First-principles data

Mo₆C₅ (P6₃/mmc) was studied in r²SCAN, where its formation energy equals -0.1 eV/atom.
Within r²SCAN, Sr13Nd3Al8Ta8O48 (I-4) (remark: 4f moments left out) is found to have a magnetic moment of 0.0 Bohr magnetons per atom.
Hᵢ in Fe₂Pt (P4/mmm) was studied in r²SCAN, where its binding energy Eb of one inserted H atom equals 0.15 eV, its volume change on inserting one H atom equals 3.6 Å3, its M_tot(host cell + one H atom) − M_tot(host cell) equals 0.86 Bohr magnetons and its loss of net moment upon insertion of a single hydrogen atom equals -0.86 Bohr magnetons.
CsPt₄ (P6₃/mmc) was studied in GGA-PBEsol, where its computed band-gap energy equals 0.0 eV.
Within r²SCAN, La₂SiON₂Cl₂(130) surface (I4̄) is found to have a surface energy of 0.8 J m⁻².
Within r²SCAN, V2WCr (Fm-3m) is found to have a formation energy of 0.0 eV/atom.
AlTiN₂(001) surface (P4/mmm) was studied in r²SCAN, where its surface energy equals 1.4 J m⁻².
Within r²SCAN, Mg2NBr (Pna21) is found to have a B0 of 57 GPa.
Within r²SCAN, ZrAsP(201̄) surface (C2/m) is found to have an electron work function of 5.3 eV.
Within r²SCAN, TaPt5Be (P4/mmm) is found to have a formation energy of -0.7 eV/atom.
Within r2SCAN+rVV10, Sr₄Au₇ (R3̄m) is found to have a D_calc of 9.99 g/cm3, an energy above the convex hull of competing phases of 35 meV/atom, a cohesive energy of 3.86 eV/atom and a density of states at the Fermi energy of 0.41 per eV per atom.
Within r2SCAN+rVV10, TlDyTe₂ (R3̄m) is found to have a volume of 34 A^3/atom.
Within r2SCAN+rVV10, CsNi₆In₄Sb₄ (P6/mmm) is found to have a B0 of 44 GPa.
Within r²SCAN, FeRh3Al4 (P4/mmm) is found to have a shear modulus G of 111 GPa and an elastic modulus of 279 GPa.
Within HSE06+D3, CsCaSb (P4/nmm) is found to have a formation energy of -1.0 eV/atom.
Within r2SCAN+rVV10, BaHfSe₂S (Pnma) is found to have a volume of 26 A^3/atom.